{"formula": "GaAlSb2", "sg": "I-42d", "xc": "r2SCAN+rVV10 with HSE06 band edges", "p-type doping limit above the VBM [eV]": -0.67, "depth of the n-type pinning level below EC [eV]": 0.07}
{"formula": "Ag2Ga2TeS3", "sg": "C2", "xc": "r2SCAN with HSE06 band edges", "p-type doping limit above the VBM [eV]": 0.19, "depth of the n-type pinning level below EC [eV]": 0.55}
{"formula": "Ga1 K6 Na3 Sb4", "sg": "P6_3/mmc", "xc": "r2SCAN+rVV10 with HSE06 band edges", "p-type doping limit above the VBM [eV]": -0.16, "depth of the n-type pinning level below EC [eV]": -0.06}
{"formula": "Hf1 O8 Zr3", "sg": "P1", "xc": "r2SCAN with HSE06 band edges", "remark": "only lower bounds", "p-type doping limit above the VBM [eV]": 1.03, "depth of the n-type pinning level below EC [eV]": 0.03}
{"formula": "κ-aluminum oxide", "xc": "r2SCAN with HSE06 band edges", "remark": "only lower bounds", "p-type doping limit above the VBM [eV]": 0.74, "depth of the n-type pinning level below EC [eV]": 1.18}
{"formula": "ZrF4", "sg": "P21/c", "xc": "r2SCAN with HSE06 band edges", "remark": "only lower bounds", "p-type doping limit above the VBM [eV]": 1.26, "depth of the n-type pinning level below EC [eV]": -0.80}
{"formula": "Al1 H6 K2 Li1", "sg": "R-3m", "xc": "r2SCAN with HSE06 band edges", "p-type doping limit above the VBM [eV]": 1.54}
{"formula": "Cu1 Ga1 S1 Se1", "sg": "I2_12_12_1", "xc": "r2SCAN with HSE06 band edges", "p-type doping limit above the VBM [eV]": -0.25, "depth of the n-type pinning level below EC [eV]": 0.58}
{"formula": "O8 V2 W1", "sg": "Cm", "xc": "r2SCAN with HSE06 band edges", "p-type doping limit above the VBM [eV]": 2.17, "depth of the n-type pinning level below EC [eV]": 0.12}
{"formula": "berndtite (tin(IV) sulfide)", "sg": "P-3m1", "xc": "r2SCAN+rVV10 with HSE06 band edges", "p-type doping limit above the VBM [eV]": 0.57, "depth of the n-type pinning level below EC [eV]": -0.64}
{"formula": "AlN", "sg": "Fm-3m", "xc": "r2SCAN with HSE06 band edges", "p-type doping limit above the VBM [eV]": 0.38, "depth of the n-type pinning level below EC [eV]": 2.28}
{"formula": "F1 Mg1 Sb1 Sr1", "sg": "P4/nmm", "xc": "r2SCAN with HSE06 band edges", "p-type doping limit above the VBM [eV]": -0.10, "depth of the n-type pinning level below EC [eV]": -0.12}
{"formula": "rhombohedral boron carbide", "xc": "r2SCAN with HSE06 band edges", "remark": "Its two limits cross in one growth, so at every Fermi level some native defect's formation energy is below zero, and by these energies the crystal would disorder or decompose in that growth", "p-type doping limit above the VBM [eV]": 0.46, "depth of the n-type pinning level below EC [eV]": 2.40}
{"formula": "magnesium metastannate", "sg": "R3c", "xc": "r2SCAN with HSE06 band edges", "p-type doping limit above the VBM [eV]": 1.98, "depth of the n-type pinning level below EC [eV]": -0.28}
{"formula": "Ag1 Al1 Se1 Te1", "sg": "I2_12_12_1", "xc": "r2SCAN+rVV10 with HSE06 band edges", "p-type doping limit above the VBM [eV]": 0.12, "depth of the n-type pinning level below EC [eV]": 0.83}
{"formula": "Li2 O4 Rb2 Si1", "sg": "P-1", "xc": "r2SCAN with HSE06 band edges", "remark": "only lower bounds", "p-type doping limit above the VBM [eV]": 0.79, "depth of the n-type pinning level below EC [eV]": 1.25}
{"formula": "fibrous red phosphorus", "sg": "P-1", "xc": "r2SCAN+rVV10 with HSE06 band edges", "p-type doping limit above the VBM [eV]": -0.18, "depth of the n-type pinning level below EC [eV]": -0.01}
{"formula": "Ag2 Al2 S3 Te1", "sg": "C2", "xc": "r2SCAN with HSE06 band edges", "p-type doping limit above the VBM [eV]": 0.29, "depth of the n-type pinning level below EC [eV]": 0.95}
{"formula": "Al1 F6 Y1", "sg": "Fm-3m", "xc": "r2SCAN with HSE06 band edges", "remark": "only lower bounds", "p-type doping limit above the VBM [eV]": 0.39, "depth of the n-type pinning level below EC [eV]": 0.72}
{"formula": "Al3 Cs2 F12 Li1", "sg": "R-3m", "xc": "r2SCAN with HSE06 band edges", "remark": "only lower bounds", "p-type doping limit above the VBM [eV]": 0.94}
{"formula": "Th3P4-type hafnium(IV) nitride", "xc": "r2SCAN with HSE06 band edges", "p-type doping limit above the VBM [eV]": -0.03, "depth of the n-type pinning level below EC [eV]": 0.33}
{"formula": "fergusonite LuNbO4", "sg": "C2/c", "xc": "r2SCAN with HSE06 band edges", "remark": "only lower bounds", "p-type doping limit above the VBM [eV]": 1.34}
{"formula": "ZnSeO3", "sg": "Pnma", "xc": "r2SCAN with HSE06 band edges", "p-type doping limit above the VBM [eV]": 0.99, "depth of the n-type pinning level below EC [eV]": 2.47}
{"formula": "beta-zinc diphosphate", "xc": "r2SCAN with HSE06 band edges", "remark": "only lower bounds", "p-type doping limit above the VBM [eV]": 1.26, "depth of the n-type pinning level below EC [eV]": 1.58}
{"formula": "Ba2LaBiO6", "sg": "C2/m", "xc": "r2SCAN with HSE06 band edges", "remark": "only lower bounds", "p-type doping limit above the VBM [eV]": 1.18, "depth of the n-type pinning level below EC [eV]": 0.21}
{"formula": "Bi1 O11 Sr2 V3", "sg": "P-1", "xc": "r2SCAN with HSE06 band edges", "p-type doping limit above the VBM [eV]": 1.86, "depth of the n-type pinning level below EC [eV]": 0.87}
{"formula": "Ca3VN3", "sg": "Cmcm", "xc": "r2SCAN with HSE06 band edges", "p-type doping limit above the VBM [eV]": -0.15, "depth of the n-type pinning level below EC [eV]": -0.54}
{"formula": "indium gallium zinc oxide", "sg": "R3m", "xc": "r2SCAN with HSE06 band edges", "p-type doping limit above the VBM [eV]": 2.03, "depth of the n-type pinning level below EC [eV]": -0.40}
{"formula": "Bi4In2S9", "sg": "P-3c1", "xc": "r2SCAN+rVV10 with HSE06 band edges", "p-type doping limit above the VBM [eV]": 0.31, "depth of the n-type pinning level below EC [eV]": 0.10}
{"formula": "potassium tetrathionate", "sg": "Cc", "xc": "r2SCAN with HSE06 band edges", "remark": "only lower bounds", "p-type doping limit above the VBM [eV]": 0.94, "depth of the n-type pinning level below EC [eV]": 2.41}
{"formula": "H6 Mg2 Na2 Ni1", "sg": "Pnma", "xc": "r2SCAN with HSE06 band edges", "remark": "only lower bounds", "p-type doping limit above the VBM [eV]": 0.37}
{"formula": "Ag1 Bi1 Ca1", "sg": "P6_3mc", "xc": "r2SCAN+rVV10 with HSE06 band edges", "p-type doping limit above the VBM [eV]": -1.39, "depth of the n-type pinning level below EC [eV]": 0.43}